Simulation summary

Crystal	Space group	Method	Remark	Result
O2Si	C2/c	r2SCAN+SOC	-	valence-band spin splitting 0.00 meV; linear-in-k valence-band spin-splitting parameter 0.00 eV Å; SOC-induced conduction-band spin splitting 0.00 meV; conduction-band spin-splitting constant α 0.00 eV Å
calcium oxyapatite (Ca10O25P6)	-	r2SCAN meta-GGA	-	electron DOS mass mde 1.0 m₀; conduction-band effective DOS at 300 K 2.7e+19 per cm³; energy separation to the next conduction band 1.75 eV; valence band DOS mass 18 m₀; effective density of states in the valence band at 300 K 1.8e+21 per cm³; VB1–VB2 splitting 0.10 eV
palladium platinum silicide Pd5Pt4Si4	I4/m	r2SCAN meta-GGA	metallic, and in good metals electrons carry most of the heat	bulk modulus divided by modulus of rigidity 3.81; longitudinal sound velocity 4.58 km s⁻¹; transverse sound velocity 2.02 km s⁻¹; Debye-averaged speed of sound 2.28 km s⁻¹; Debye temperature (ΘD) 279 K; minimum lattice thermal conductivity κ_min 0.81 W m-1 K-1
BrCl4N5Sr10	R-3m	r2SCAN meta-GGA	-	Vzz at the Br nucleus 7.62 ×10²¹ V/m²; asymmetry parameter of the electric field gradient at Br 0.00; magnitude of the Br quadrupole coupling constant 56.9 MHz; Br NQR frequency ν_NQR (highest line) 28.4 MHz
Pd2Au3Sn8 intermetallic	P2/m	r2SCAN meta-GGA	-	DOS at EF 0.37 per eV per atom
Cu2SSe3SiZn	Cm	r2SCAN meta-GGA	-	elastic modulus c46 -0.6 GPa
Au6Sn2Sb	C2/m	r2SCAN meta-GGA	-	reflectivity for light of wavelength 450 nm 71 %; reflectivity for light of wavelength 550 nm 73 %; reflectivity for light of wavelength 633 nm 72 %; reflectivity for light of wavelength 650 nm 73 %
HKO6SiU	P21	r2SCAN meta-GGA	-	theoretical Eg^dir (with SOC) 2.15 eV
gold germanide Au7Ge	Fm-3m	r2SCAN meta-GGA	-	dNN(Au–Au) 2.92 Å; first-neighbor distance r(Au–Ge) 2.92 Å
ZrNbIr6 intermetallic	P4/mmm	r2SCAN meta-GGA	-	lightness in the CIE L*a*b* color space 80; CIE a* -2; b* -4; CIELAB chroma C* 4
CaAg4Au intermetallic	F-43m	r2SCAN meta-GGA	-	volume 20 Å³ per atom
Br6FePo	P-1	r2SCAN+U+rVV10	-	ΔE to next VB (same spin) 0.23 eV
LaPdAu2Zn2 intermetallic	Cmmm	r2SCAN meta-GGA	-	unscreened free-electron (Drude) plasma energy 5.57 eV; lowest bare plasma energy over all polarisations 4.56 eV; ħω of the lowest plasmon 9.27 eV; −ε1/ε2 at 633 nm 0.85; solar absorptance of an opaque sample 34 %; visible transmittance T_vis at a film thickness of 10 nm 43 %
magnesium indium tungsten oxide MgIn6WO12	P-1	r2SCAN+U	-	n(O 2p) per atom summed over filled states 5.0; occupied O 2p band centre relative to the VBM -3.71 eV
Am9O16	P-1	r2SCAN meta-GGA	-	saturation magnetization 1.58 T; spin polarisation P(EF) 100 %
MnO4Sb	Pbcn	r2SCAN+U	-	magnetic moment 0.7 μB/atom